DFT results

At the PET-OMat-S (machine-learned potential) level, V_Al× in T2-Al₂MgC₂ (pure-element reservoirs, 30-atom supercell) shows a defect formation enthalpy ΔH_f of 4.5 eV. According to HSE06, a sheet of 2H-SnS2 (P-3m1) (1 layer) has a theoretical E_g^dir of 2.703 eV. Experimentally, bulk SnS2 (CdI2 type, P-3m1) has a smallest direct gap of 2.88 eV (single crystal, forbidden direct transitions, optical absorption). According to PBEsol, the (010) surface of ZrTiSi4 (P21/m) (5.4 Å film) has a WF of 4.4 eV. According to AM05, Ca_Cs in CdCsF₃ (R-3m) (biaxially strained by +3% in the ordered crystal's own (111) plane, 1 out of 8) (remark: doubtful) has a net magnetic moment of the simulation cell (spin only) of 0.038 Bohr magnetons and a largest local spin magnetic moment μ_spin of 0.002 Bohr magnetons. According to PBEsol, ordered Sr₀.₅Ca₀.₅Zn₂P₂ (C2/m) has a harmonic average of the effective mass of holes over crystal directions of 0.213 m_0, a Voigt–Reuss–Hill shear modulus of 46.15 GPa, a Hill-averaged Young's modulus of 114.3 GPa, a frequency of the highest optical mode at Γ in the computed cell of 320.6 cm⁻¹, a mixing enthalpy with respect to P-3m1 CaZn₂P₂ and P-3m1 SrZn₂P₂ of 5.331 meV per atom and an isotropic Poisson ratio (VRH) of 0.238. According to r2SCAN+D3(BJ), WMo3S5Se3 (Pm) has an a-axis length of 5.568 Å, a unit cell dimension b of 3.218 Å and a cell length c of 12.68 Å. At the r2SCAN+D4 level, the (11-20) surface of delafossite CuGaO2 (R-3m) (8.9 Å film) shows an EA of 3.7 eV. At the PBEsol+SOC level, Ga₃P₂As (Cmc2₁) shows a theoretical largest gap near E_F of 1.008 eV and a theoretical occupied-unoccupied gap of 1.008 eV.